{"formula": "SnSr2Ba2S5", "sg": "P1", "case": "ordered P1 structure with 56% unlike-atom pairs", "xc": "DFT-PBEsol", "mass per unit volume [g/cm3]": 4.260, "mean distance to the closest neighbouring atom [angstrom]": 2.903, "unit cell dimension a [angstrom]": 7.451, "cell parameter along the b axis [angstrom]": 7.455, "cell length c [angstrom]": 11.44}